According to HSE06 on r2SCAN geometries, an In atom (bonded to 5 O at 2.05 to 2.25 Å) in a-InGaZnO₄ (defect-free quenched configuration #5) (remark: such values missed their lab check, which had only other elements; a learned potential made the glass) has a nuclear quadrupole interaction constant C_Q(¹¹⁵In) of -186 MHz.